First-principles data

Within HSE06//r2SCAN+rVV10, the removal of one surface atom as GeBr(g) on initially bare Ge(100), with buckled dimers (p(2×2)), after adsorbing 0.8 HBr per nm² (1.28 nm² cell) (remark: not checked against measurements; an upper bound) is found to have a removal energy (at the easiest site found, with any ligands taken from the surface) of 4.65 eV. alpha-moly disilicide [I4/mmm] was studied in RPBE (remark: not checked against measurements), where its electron-phonon coupling constant λ equals 0.0957, its transport electron-phonon coupling constant λ_tr (along a) equals 0.0912, its transport electron-phonon coupling constant λ_tr (along c) equals 0.0914 and its logarithmic average phonon energy ω_log equals 29.4 meV. Within r2SCAN molecular dynamics, one impact of a neutral 50 eV Ar atom on bare Cu(111) (incident along the normal, aimed at a point 0.1 Å from the middle of the widest gap between the top atoms, on a line that passes 1.36 Å from Cu at the top and 1.47 Å from Cu at the top, slab at 0 K, depths below the host's highest atom, negative above it) (remark: one trajectory, not a mean) is found to have a gain in potential energy (at 393.1 fs) of 15.24 eV. Within r2SCAN+rVV10, Hf(MeCp)2Me(OMe) adsorbed on hydroxylated anatase TiO2(001), with 4.7 terminal OH per nm² (coverage 0.39 per nm², intact) (remark: the real surface's reconstruction is left out) is found to have a deformation energy of the surface of 0.32 eV, a deformation energy of the adsorbate of 0.13 eV, an interaction energy of the deformed adsorbate and surface of -1.66 eV and a nonlocal dispersion term of the adsorption energy of -0.58 eV. RhCl3 adsorbed on Rh(211) was studied in optB88-vdW//rev-vdW-DF2 (remark: the same calculation in rev-vdW-DF2 missed its lab check on binding energies; some starts fell apart, so it may be short-lived), where its harmonic free energy of adsorption at 10 Pa (200 °C) equals -4.68 eV, its harmonic free energy of adsorption at 10 Pa (300 °C) equals -4.40 eV and its harmonic free energy of adsorption at 10 Pa (400 °C) equals -4.11 eV. an isolated pair of neutral Al and As atoms (lowest electronic state found, relative to the separate atoms) was studied in scalar-relativistic MP2 (remark: not checked against measurements), where its interaction energy (1.1 Å apart) equals 45.38 eV, its interaction energy (1.2 Å apart) equals 30.39 eV, its interaction energy (1.3 Å apart) equals 20.11 eV, its interaction energy (1.4 Å apart) equals 12.87 eV, its interaction energy (1.5 Å apart) equals 7.758 eV and its interaction energy (1.6 Å apart) equals 4.204 eV. Within harmonic transition-state theory on r2SCAN+rVV10//rev-vdW-DF2, surface-mediated loss of the CH3C(O)CC(CH3)O ligand, Ni(CH3C(O)CC(CH3)O)* → Ni* + CH3C(O)CC(CH3)O*, on Al/Ni-terminated NiAl(110) (remark: the same calculation in rev-vdW-DF2 missed its lab check on barriers; no saddle was found on the path) is found to have a log10 of the forward rate constant in s⁻¹ (200 °C) of 8.5, a log10 of the forward rate constant in s⁻¹ (300 °C) of 9.5, a log10 of the forward rate constant in s⁻¹ (400 °C) of 10.2 and a log10 of the backward rate constant in s⁻¹ (300 °C, per site at unit coverages) of 12.3. Within PBEsol ΔSCF on r2SCAN+rVV10 geometries, an O atom (in C4H10AlO4; bonded to H and O) of the adsorbed product of the step O-AlMe(OiPr)* + O3 → O-AlMe(OCMe2-OOOH)* (earlier: AlMe2(OiPr) monomer binds at O-H and loses Me as CH4) on (101)-oriented α-cristobalite SiO2 with a single-silanol surface concentration of 4.9 × 10¹⁴ cm⁻² (coverage 0.61 per nm²) (remark: its lab check passed, but had no case like this; the product may have lower forms; less sure, as electrons probably drifted into a level that the hole pulls down) is found to have a core-level O 1s binding energy (from the vacuum level of the adsorbate-free surface, calibrated to one measured line) of 539.08 eV and a core-level O 1s binding-energy shift (relative to the substrate's own line) of 1.14 eV. a free-standing (011) film of 8 cation layers cut from polar orthorhombic (Pca21) Hf0.5Zr0.5O2 (polar axis c, Hf and Zr in alternate planes, with 3 HF taken up on each face per 37 Å² cell) was studied in r2SCAN+rVV10 (remark: not checked against measurements; includes the effect of the field from its faces' net charge), where its excess stress per face along the cell's 5.25 Å edge (positive if tensile) equals -1.22 N/m, its excess stress per face perpendicular to the cell's 5.25 Å edge (positive if tensile) equals -2.67 N/m and its magnitude of the shear excess stress per face along the cell's 5.25 Å edge equals 0.51 N/m. Within r2SCAN+rVV10, wurtzite AlN alloyed with Y at 8.33% of the cation sites ((0001) film at -3% biaxial strain, one quasi-random Al44Y4N48 cell) is found to have an effective coordination number of Al of 4.0, a mean bond length of Al of 1.873 Å, an effective coordination number of Y of 4.0, a mean bond length of Y of 2.159 Å, an effective coordination number of N of 3.8 and a mean bond length of N of 1.880 Å. Within scalar-relativistic LDA, an isolated pair of neutral V and Au atoms (lowest electronic state found, relative to the separate atoms) (remark: not checked against measurements) is found to have an interaction energy (1.3 Å apart) of 36.23 eV, an interaction energy (1.4 Å apart) of 22.07 eV, an interaction energy (1.5 Å apart) of 12.91 eV, an interaction energy (1.6 Å apart) of 6.926 eV, an interaction energy (1.8 Å apart) of 0.478 eV and an interaction energy (2 Å apart) of -2.189 eV. HP-SnPdLa (r2SCAN structure) was studied in r2SCAN with spin–orbit coupling + Boltzmann transport with a constant relaxation time (remark: the same calculation in r2SCAN missed its lab check on Hall coefficients for a constant mean free path; so anisotropic that a polycrystal's value can lie far from the mean), where its ordinary weak-field Hall coefficient at 295 K (negative if electron-like) (field along a) equals 6.93 ×10⁻¹⁰ m³/C, its ordinary weak-field Hall coefficient at 295 K (negative if electron-like) (field along c) equals -23.8 ×10⁻¹⁰ m³/C and its ordinary weak-field Hall coefficient at 295 K (negative if electron-like) (averaged over directions) equals -3.32 ×10⁻¹⁰ m³/C.